Calculated properties

crystal, system, functional, remark, result
C on the O site of an amorphous HfO2 film stacked between Ru(0001) electrodes, "interface #1, 9.2 Å from the electrode's outermost atomic layer, in amorphous HfO2, CN = 3 (Hf), 10.5×10¹³/cm²", LAK, one site in one model; another charge is nearly as low, "formal charge state of the defect at the electrode's EF 3 e; Bader charge transfer from defect to electrode, in electrons gained by the electrode 1.20; Bader effective charge of the C atom (negative = electrons gained) 0.56 e"
Al on Si's site in a stack of amorphous HfO2 and amorphous SiO2 between TiN(001) electrodes with 1.7 more O per nm², "9.9 Å from the electrode's outer plane at interface 2 (with the amorphous SiO2) and 0.9 Å from the boundary between the oxides, in the amorphous SiO2, at a site bonded to 4 O, 8.6×10¹³ per cm²", DFT-r2SCAN, one site in one model, "formal charge state of the defect at the electrode's EF -1 e; Bader charge transfer from defect to electrode, in electrons gained by the electrode -0.39; Bader effective charge of the Al atom (negative = electrons gained) 2.59 e; shortest bond length of the Al atom, to O 1.700 Å"
Mg on Hf's site in a stack of monoclinic HfO2(010) between Mo(110) electrodes with 5.6 more O per nm², "10.6 Å from the electrode's outer plane at interface 2, in the monoclinic HfO2, at a site bonded to 7 O, 9.4×10¹³ per cm²", DFT-r2SCAN, one site in one model, "formal charge state of the defect at the electrode's EF -2 e; Bader charge transfer from defect to electrode, in electrons gained by the electrode -0.74; Bader effective charge of the Mg atom (negative = electrons gained) 1.78 e; shortest bond length of the Mg atom, to O 2.010 Å"
an O vacancy in a stack of monoclinic HfO2(001) between Ti3AlC(001) electrodes, "9.3 Å from the electrode's outer plane at interface 2, in the monoclinic HfO2, at a site bonded to 4 Hf, 7.5×10¹³ per cm²", LAK, one site in one model, "formal charge state of the defect at the electrode's EF 0.00 e; Bader charge transfer from defect to electrode, in electrons gained by the electrode -0.01"